formula & space group & case & functional & remark & result & observed \\
\hline
Cd$_2$Hg$_2$ZnS$_5$ & F222 & substitutional gallium impurity at the mercury site ($\mathrm{Ga_{Hg}}$), 1 in 6 & DFT-HSE06 & doubtful: it includes the strain energy of another functional's geometry & substitutional energy -0.20 eV & - \\
V$_6$PtGa & Pm-3 & neutral vanadium monovacancy ($\mathrm{v_{V}}$), 32-atom cell, from the pure elements & r²SCAN+D3(BJ)-ATM & - & defect formation energy 2.59 eV & - \\
rutile SnO$_2$ & - & - & WC & - & calculated minimum vertical band gap 1.062 eV & band gap = 3.5 eV (approximate) \\
SrRh$_2$As$_2$ (110) & P2$_1$/c & 7.8 Å film & DFT-PBEsol & - & electron work function 4.22 eV & - \\
CsVAsPS$_7$ & P1 & - & DFT-HSE06 & - & avg. distance from As to its 4 NNs 2.171 Å & - \\
Y3Zr3TaN8 & R-3m & neutral Y-on-Zr antisite, 30-atom cell & r²SCAN+rVV10 & - & mean density of states in a window of roughly ±0.4 eV centred on E$_F$ 0.134 states/eV per atom & - \\
Ta2NbW5 & I4/mmm & (100) surface, 4.5 Å film & DFT-r2SCAN & - & nearest-neighbor distance averaged over all atoms 2.638 Å; film thickness (nucleus to nucleus) 2.539 Å; shortest nearest-neighbor distance 2.566 Å & - \\
ScTiSnN & P6$_3$mc & neutral nitrogen monovacancy ($\mathrm{V_{N}}$), 32-atom cell, from the pure elements & OFR2 & doubtful: it includes the strain energy of another functional's geometry & defect formation energy 4.77 eV & - \\
AgIn$_2$Sn$_2$ & I4mm & - & DFT-PBEsol & - & average volume per atom 23.9 Å³/atom & - \\
YInGa4N6 & Cm & C substituting for N (site 3 of 4), 5.56% C & DFT-PBEsol & - & a-axis lattice constant 5.816 Å; b lattice parameter 10.13 Å; lattice parameter c 5.263 Å; mean dopant-site bond length (CN = 4) 2.165 Å; ΔV$_{atom}$/V$_{atom}$ 0.488 % & - \\
orthorhombic ZnGeN$_2$ & - & substitutional tungsten impurity at the zinc site ($\mathrm{W_{Zn}}$), 1 in 8 & optB88-vdW & doubtful: it includes the strain energy of another functional's geometry & substitutional energy 4.79 eV & - \\
Ba$_2$Rh$_3$PdSb$_4$ & C222 & substitutional arsenic impurity at the antimony site ($\mathrm{As_{Sb}}$) (site 2 of 3), 1 in 12 & DFT-r2SCAN & - & a-axis lattice constant 6.661 Å; b lattice parameter 6.698 Å; lattice parameter c 10.43 Å; mean dopant-site bond length (CN = 4) 2.566 Å; ΔV$_{atom}$/V$_{atom}$ -1.069 % & - \\